monoclinic Ca<sub>2</sub>Ge<sub>3</sub> (C2/m) was studied in r²SCAN+rVV10, where its E<sub>f</sub> equals -0.4 eV per atom.

orthorhombic Y<sub>2</sub>Fe<sub>2</sub>Ga (Immm) was studied in PBEsol+DMFT, where its largest paramagnetic-state d-shell local moment at long times equals 1.308 μB, its maximum equal-time d-shell moment equals 2.151 μB and its mass enhancement factor equals 2.624.

Within BEEF-vdW, Pb3Cd2S3Te2 (R3m) (remark: doubtful: it includes the strain energy of another functional's geometry) is found to have an E<sub>f</sub> of -0.5 eV per atom.

monoclinic SrTa<sub>2</sub>S<sub>5</sub>O (Cm) (+2% [001] uniaxial strain, lateral dimensions fixed) was studied in DFT (r2SCAN), where its nearest-neighbor distance averaged over all atoms equals 2.289 Å, its shortest S–neighbor distance in the first coordination shell equals 2.421 Å and its distance from S to its farthest first-shell neighbor equals 2.509 Å.

Within DFT (PBEsol), NaLiNb2O4 (P-3m1) (1 + 1 superlattice) is found to have an orientationally averaged effective hole mass (harmonic average) of 0.640 m_0, a Voigt–Reuss–Hill shear modulus of 107.7 GPa, an E<sub>Hill</sub> of 264.5 GPa, a highest Γ-point phonon frequency of the simulation cell of 694.8 1/cm, an isotropic Poisson ratio (VRH) of 0.228 and a polycrystalline longitudinal sound velocity of 7.295 km/s.

In4SnO8 (C2/m) was studied in hybrid DFT (HSE06), where its computed energy gap equals 2.7 eV.

Within DFT (LDA), tetragonal Y<sub>2</sub>AsN (P4/mmm) (remark: without LO-TO splitting) is found to have a highest optical phonon frequency at Γ of 302 1/cm.

Within hybrid DFT (HSE06), BaAlAs2O8 (P-3m1) is found to have a computed energy gap of 0.0 eV.

cubic LiYRhSb (F-43m) was studied in PET-MAD-S 1.6 (machine-learned potential), where its polycrystalline longitudinal sound velocity equals 4.471 km/s, its shear sound speed (polycrystalline) equals 2.265 km/s and its Debye temperature from elastic constants equals 286.9 K.

tetragonal Cs<sub>2</sub>TiIBr<sub>4</sub>Cl (I4mm) was studied in MS1, where its orientationally averaged effective hole mass (harmonic average) equals 1.070 m_0.

trigonal SrLaIr (P3m1) was studied in hybrid DFT (HSE06), where its bulk modulus B equals 25 GPa.

Within MVS, tetragonal Mg<sub>2</sub>Cd<sub>2</sub>ZnSe<sub>5</sub> (I-4m2) is found to have an orientationally averaged effective hole mass (harmonic average) of 0.525 m_0.

triclinic CaThIBr<sub>5</sub> (P1) was studied in r²SCAN+D3(BJ), where its mean Br–neighbor distance (2 nearest neighbors) equals 2.867 Å.

monoclinic HfSnS<sub>3</sub>Se (Pm) (constrained to the TiSnS<sub>3</sub>Se lattice) was studied in HSE06+D3(BJ), where its computed lowest direct band-gap energy E<sub>dir</sub> equals 1.587 eV.

SrAgLiGe2 (I-4m2) was studied in DFT (PBEsol), where its DOS within ~0.2 eV of E<sub>F</sub> equals 0.335 states/eV per atom, its Voigt–Reuss–Hill shear modulus equals 36.96 GPa, its E<sub>Hill</sub> equals 91.01 GPa, its C11 equals 103.0 GPa, its C12 equals 22.39 GPa and its C13 equals 39.51 GPa.

tetragonal TiGeO<sub>4</sub> (I-4m2) (constrained to the TiSnO<sub>4</sub> lattice) was studied in DFT (r2SCAN), where its computed lowest direct band-gap energy E<sub>dir</sub> equals 2.638 eV.

orthorhombic AgAlSeTe (I2<sub>1</sub>2<sub>1</sub>2<sub>1</sub>) was studied in BEEF-vdW, where its V/N equals 29 Å3/atom.

Within DFT (LDA), Sb3GaP4 (Pm) is found to have a DOS within ~0.2 eV of E<sub>F</sub> of 0.285 states/eV per atom.

CsCdTlF4 (I4mm) (in the unit cell of CsMgTlF4) was studied in DD-r²SCANH+SOC, where its computed lowest direct band-gap energy E<sub>dir</sub> equals 6.484 eV.

orthorhombic Ga<sub>5</sub>N<sub>3</sub>PAs (Imm2) was studied in DFT (PBEsol), where its bulk modulus B equals 126 GPa.

Within hybrid DFT (HSE06), cubic RuIr<sub>7</sub> (Fm-3m) is found to have an E<sub>f</sub> of 0.0 eV per atom.

Within DFT (PBEsol), rhombohedral Mg<sub>2</sub>Hg<sub>3</sub>S<sub>4</sub>Te (R3m) is found to have an E<sub>f</sub> of -0.5 eV per atom.

Within optB88-vdW, Na2LaBiSe2S2 (P2/m) is found to have a formation energy referenced to the P2/m phases of Na<sub>2</sub>LaBiS<sub>4</sub> and Na<sub>2</sub>LaBiSe<sub>4</sub> of 19.16 meV/atom.

α-Ta<sub>2</sub>C (P-3m1) was studied in MACE-MPA-0 (machine-learned potential) (remark: without LO-TO splitting), where its highest optical phonon frequency at Γ equals 574 1/cm.